Simulation summary

## SnCsI<sub>2</sub>Cl [Cm, no. 8]
r2SCAN+rVV10 results
volume: 42.5 Å3/atom